First-principles data

Na2MgSiS4 (space group Pc); r2SCAN+rVV10; density: 2.18 g/cm³; energy above competing phases: 37 meV/atom; cohesive energy: 3.93 eV/atom
KSrBi (space group Pnma, No. 62); r2SCAN+rVV10; density: 4.53 g/cm³; energy above competing phases: -38 meV/atom; cohesive energy: 2.69 eV/atom
Mn3P (space group I4mm); r²SCAN; density: 6.33 g/cm³; energy above competing phases: 213 meV/atom; cohesive energy: 3.47 eV/atom; states at Fermi level: 0.63 per eV per atom; vs measured: Mn3P (I-4): density = 6.7 g/cm³
paramontroseite vanadium dioxide; r2SCAN+U; density: 4.30 g/cm³; energy above competing phases: 81 meV/atom; states at Fermi level: 0.07 per eV per atom; vs measured: density = 4 g/cm³ (paramontroseite, orthorhombic)